| formula | space group | theory | electron effective mass [m_e] |
|---|---|---|---|
| Ac2 Ag1 F8 Rb1 | #47 | r2SCAN meta-GGA | 0.65 |
| I4 K2 Mo1 O14 | #15 | r2SCAN meta-GGA | 1.90 |
| NaNiIrF6 | P-31c | r2SCAN+U | 3.70 |
| Ba1 Gd2 S4 | #62 | r2SCAN+rVV10 | 0.58 |
| Bi1 Cs3 O4 | #44 | r2SCAN+rVV10 | 0.61 |
| BaAg2GeSe2S2 | C2 | r2SCAN+rVV10 | 0.21 |
| Ba1 Co1 Cu1 La1 O5 | #99 | r2SCAN+U | 0.99 |
| Ca2GeO4 | P21/c | r2SCAN meta-GGA | 0.46 |